First-principles data

compound  symmetry  system  method  remark  result
clean Rh(111)  -  band of the torsion of CH3 bonded to two Rh (one mode per cell) at the reacting site after the step AlMe3 → AlMe2* + Me*, in-plane cell area of 1.0 nm²  PBEsol  such values missed their lab check in r2SCAN+rVV10; the product may have lower forms  harmonic wavenumber 289 cm-1
4H-SiC  -  defect pair of a substitutional chlorine impurity at the carbon site and a substitutional nitrogen impurity at the carbon site, 4H polytype, charge +1, spin 1/2, on the hexagonal site of C and the hexagonal site of C, about C1 symmetry, nucleus: C with 4 Si at 1.83 to 1.90 Å, 1.83 Å from the atom with the most spin  HSE06  -  isotropic ¹³C hyperfine coupling a 26.6 MHz; axial ¹³C hyperfine coupling b (A∥ = a + 2b) 2.17 MHz; net spin on the atom (in its Voronoi cell) 0.030 electrons; net s spin on the atom (in its PAW sphere) 0.004 electrons; net p spin on the atom (in its PAW sphere) 0.006 electrons
TS for inward diffusion of S into the stepped Ru(10-15) surface  -  S areal density 1.0 nm⁻², path endpoints: lowest-energy sites on the surface and up to 2.15 Å below it  rev-vdW-DF2  the saddle leads to a state with a displaced host atom  vibrational frequency of S in the fixed host (lower of two modes across the path) 318 cm⁻¹; vibrational frequency of S in the fixed host (higher of two modes across the path) 400 cm⁻¹
O vacancy near the interface of SiO2 on Si3N4 (model 2)  -  distance to interface 1 = 3.2 Å, in a-SiO2, Si coordination number 2  HSE06  one site in one model; this method missed its lab check  transition level above valence band of amorphous Si3N4 (+2/0) 0.09 eV; transition level below conduction band of amorphous Si3N4 (+2/0) 4.36 eV; transition level above valence band of amorphous SiO2 (+2/0) 2.79 eV; transition level below conduction band of amorphous SiO2 (+2/0) 4.68 eV; transition level above valence band of amorphous Si3N4 (0/-1) 4.03 eV; transition level below conduction band of amorphous Si3N4 (0/-1) 0.42 eV
wurtzite GaN  No. 186  defect pair of a substitutional boron impurity at the gallium site and a fluorine interstitial defect, charge 0, spin 1/2, about Cs symmetry, nucleus: Ga with 4 N at 1.92 to 1.95 Å, 1.92 Å from the atom with the most spin  r2SCAN on HSE06 geometries  the isotropic part lacks core polarization; in a test radical the isotropic part was over 25% off the all-electron value  isotropic ⁶⁹Ga hyperfine coupling a -43.8 MHz; axial ⁶⁹Ga hyperfine coupling b (A∥ = a + 2b) 2.68 MHz
clean Si(001)-(2×1) apart from the reaction site  -  reaction SbH2* → SbH* + H* (decomposition of an adsorbed fragment; the group's H moves to a surface Si atom that is three or more bonds from its site, and its Sb atom bonds to a surface Si atom that is bonded to its site) at the two atoms of one dimer (Si-SbH2 and Si-H), A = 2.36 nm² per surface cell  RPBE//r2SCAN+rVV10  not checked against measurements; a bare dimer is flat rather than buckled in some state  reaction energy 0.03 eV; reaction energy (to the product, at the best site found) -1.14 eV
wurtzite GaN with Ca on 8.33% of the cation sites and Si on 8.33% of the cation sites  -  (0001) film at 0% biaxial strain, one quasi-random Ga40Ca4Si4N48 cell, single domain  LDA  the same calculation in r2SCAN+rVV10 missed its lab check  piezoelectric constant d33,f of a clamped film (along its normal) 2.44 pm/V
initially bare HfN(100), after adsorbing 7.4 F per nm²  -  removal of one surface atom as HfF(g), 0.81 nm² cell  rev-vdW-DF2//r2SCAN+rVV10  not checked against measurements; an upper bound; r2SCAN+rVV10's magnetism here may be an artefact  removal energy (at the easiest site found, with any ligands taken from the surface) 7.06 eV
monoclinic ZrO2  -  defect pair of a substitutional nitrogen impurity at the oxygen site and a substitutional tantalum impurity at the zirconium site, charge 0, on the O site with 4 Zr at 2.15 to 2.27 Å, atom: O with 1 Ta at 1.98 Å and 2 Zr at 2.14 to 2.21 Å, 2.0 Å from the defect  r2SCAN  -  Bader charge of O (ground state) -1.27 e; change in the Bader charge of O (from the perfect crystal) 0.03 e
silanol-terminated SiO2 (α-cristobalite, (101) face) with 4.9 single ≡Si–OH sites per nm²  -  Ge atom (in GeH3O3; bonded to 2 H and O, and to O of the surface) of the adsorbed product of the step O-GeH3* + O3 → O-GeH2(OOOH)* (earlier: Ge2H6 binds at O-H and loses GeH3 as GeH4; GeH3 = germyl), adsorbed at a surface density of 0.61 × 10¹⁴ per cm²  HSE06 ΔSCF on r2SCAN+rVV10 geometries  its lab check passed, but had no case like this; a 3p hole stands in for the 3d one; the product may have lower forms  core-level Ge 3d5/2 binding energy (from the vacuum level of the adsorbate-free surface, calibrated to one measured line) 37.75 eV
bixbyite In2O3  No. 206  defect pair of a substitutional nitrogen impurity at the oxygen site and a substitutional nitrogen impurity at the oxygen site, charge state +3, C2 symmetry  PBEsol at r2SCAN's lattice  -  bond length N-N (at the defect) 1.189 Å
Si2H6* → SiH3SiH2* + H* over Si-terminated tetragonal MoSi2(112) in the presence of 1.8 C6H6 per nm²  -  in-plane cell area 1.65 nm²  optB88-vdW//rev-vdW-DF2  the same calculation in rev-vdW-DF2 missed its lab check on clean surfaces' barriers; DFT didn't follow the whole path; the clean surface's cell may differ in width; it binds differently on the clean surface  energy of the transition state less that on the clean surface, both relative to the gas -0.21 eV